According to r²SCAN+SOC, ZrW2O8 [P-3m1, no. 164] has a valence spin splitting of 0.00 meV, a valence spin splitting coefficient α of 0.00 eV Å, a conduction spin splitting of 0.00 meV and a conduction spin splitting coefficient α of 0.00 eV Å.
According to r²SCAN+SOC, Ba3Sn2P4 [C2/c, no. 15] has a valence spin splitting of 0.00 meV, a valence spin splitting coefficient α of 0.00 eV Å, a conduction spin splitting of 0.00 meV and a conduction spin splitting coefficient α of 0.00 eV Å.
According to r²SCAN+SOC, Bi3GaO6 [Cmc21] has a valence spin splitting of 4 meV and a conduction spin splitting of 380 meV.
At the r²SCAN+SOC level, CsSeO3F [P21/c, no. 14] shows a valence spin splitting of 0.00 meV, a valence spin splitting coefficient α of 0.00 eV Å, a conduction spin splitting of 0.00 meV and a conduction spin splitting coefficient α of 0.00 eV Å.